* ZrIn3 [I4/mmm]: r²SCAN+rVV10 density 8.20 g/cm³, decomposition energy (negative if stable) -31 meV per atom, atomization energy per atom 3.84 eV atom⁻¹, electronic density of states at the Fermi level N(EF) 0.32 per eV per atom
* CaCuSi [P6_3/mmc]: r2SCAN density 3.63 g/cm³, decomposition energy (negative if stable) 15 meV per atom, atomization energy per atom 3.97 eV atom⁻¹, electronic density of states at the Fermi level N(EF) 0.81 per eV per atom
* BaCdI4(100) [C2/c]: r²SCAN+rVV10 ionisation energy I at the semilocal level 6.36 eV, depth of the conduction band minimum below the vacuum level in semilocal DFT 3.19 eV
* CaSc2S4 [Fd-3m]: r2SCAN net magnetization 0.00 μB/atom